Relaxed structures from a DFT study of the reaction SiH3CH3* → CH3* + SiH3* on Si-terminated tetragonal MoSi2(112) precovered with 16.9 F per nm²

They can include metastable forms and reference structures, such as a clean host or a free molecule. Learned potentials proposed many of the starting structures, and made any amorphous part.

A slab (F21Mo24Si60), relaxed in rev-vdW-DF2 with the first 48 atoms held:
105
Lattice="12.8556 0 0 -3.222 9.6417 0 0 0 27.5" pbc="T T F"
Si 3.178 3.18 6
Si 9.606 3.18 6
Si -0.039 6.394 6
Si 6.389 6.394 6
Si 3.172 9.608 6
Si 9.6 9.608 6
Si 5.609 2.397 6.673
Si 12.036 2.397 6.673
Si 2.392 5.611 6.673
Si 8.82 5.611 6.673
Si -0.825 8.825 6.673
Si 5.603 8.825 6.673
Mo 1.581 1.583 7.321
Mo 8.009 1.583 7.321
Mo 4.793 4.797 7.321
Mo 11.22 4.797 7.321
Mo 1.576 8.011 7.321
Mo 8.004 8.011 7.321
Si 3.982 0.769 7.968
Si 10.41 0.769 7.968
Si 0.765 3.983 7.968
Si 7.193 3.983 7.968
Si 3.977 7.197 7.968
Si 10.404 7.197 7.968
Si 3.196 3.199 8.641
Si 9.624 3.199 8.641
Si -0.02 6.413 8.641
Si 6.407 6.413 8.641
Si 3.191 9.627 8.641
Si 9.619 9.627 8.641
Mo 5.597 2.385 9.289
Mo 12.024 2.385 9.289
Mo 2.38 5.599 9.289
Mo 8.808 5.599 9.289
Mo -0.836 8.813 9.289
Mo 5.591 8.813 9.289
Si 1.57 1.571 9.937
Si 7.997 1.571 9.937
Si 4.781 4.785 9.937
Si 11.209 4.785 9.937
Si 1.564 7.999 9.937
Si 7.992 7.999 9.937
Si 4 0.787 10.609
Si 10.428 0.787 10.609
Si 0.784 4.001 10.609
Si 7.212 4.001 10.609
Si 3.995 7.215 10.609
Si 10.423 7.215 10.609
Mo 3.177 3.176 11.238
Mo 9.594 3.183 11.184
Mo -0.02 6.39 11.218
Mo 6.389 6.401 11.227
Mo 3.165 9.627 11.214
Mo 9.628 9.611 11.237
Si -0.77 8.711 11.947
Si 11.957 2.407 11.963
Si 8.775 5.56 12.045
Si 5.528 8.808 11.955
Si 5.577 2.355 12.101
Si 2.342 5.547 12.054
Si 1.58 1.573 12.441
Si 1.657 8.046 12.444
Si 8.061 8.021 12.449
Si 8.03 1.652 12.483
Si 4.841 4.818 12.459
Si 11.234 4.81 12.458
Mo 10.405 0.736 13.096
Mo -2.402 7.205 13.142
Mo 4.023 7.246 13.212
Mo 3.901 0.799 13.273
Mo 0.757 3.958 13.26
Mo 7.248 4.056 13.297
Si 9.464 9.578 13.773
Si -0.616 5.958 14.343
Si 5.981 5.999 14.266
Si 9.244 2.587 14.367
Si 2.379 2.415 14.514
F 10.337 3.842 14.522
Si 5.921 8.76 14.532
Si -1.208 9.055 14.488
F 7.075 7.393 14.82
F -0.296 2.876 14.97
F 3.18 6.032 14.977
Si 3.145 8.761 15.035
F 1.52 9.218 15.003
F 6.891 0.663 15.059
Si 4.925 2.273 15.102
F 6.33 3.139 15.144
Si 1.745 5.244 15.092
F 9.475 6.476 15.072
F 0.903 6.796 15.194
Si 11.637 1.455 15.422
F 3.937 3.613 15.36
Si 8.508 5.22 15.652
F -1.04 5.519 15.837
F 5.439 5.695 15.755
F 8.788 2.213 15.872
F 1.952 2.066 16.029
F -1.025 8.843 16.069
F 5.748 8.994 16.119
F 3.162 8.221 16.528
F 4.923 1.656 16.567
F 1.719 4.847 16.624
F 9.471 4.479 16.689
F 7.656 6.004 16.756
